Q: What does r2SCAN give for La4O5Se in P-3m1?
A: The average volume per atom is 18.5 Å³ per atom.

Task: estimate the r2SCAN result for CuAlSi2N4 in Pc.
Answer: average volume per atom 9.9 Å³ per atom

Q: What does HSEsol give for Na5AgGe2Se7 in C2/c?
A: The average volume per atom is 25.2 Å³ per atom.

Q: What does r2SCAN give for CsThCo4Ge2P2 in P4/mmm, no. 123?
A: The average volume per atom is 19.2 Å³ per atom.

Task: estimate the HSE06 result for BaCaZrF8 in C2/c, no. 15.
Answer: average volume per atom 13.6 Å³ per atom

Task: estimate the r2SCAN result for Ti15Ga5Sn4 in Ima2, no. 46.
Answer: average volume per atom 17.4 Å³ per atom

Task: estimate the r²SCAN+rVV10 result for Na2HfTe3 in C2/c, no. 15.
Answer: average volume per atom 29.2 Å³ per atom

Task: estimate the r2SCAN result for LuWO4Cl in P4/nmm.
Answer: average volume per atom 19.6 Å³ per atom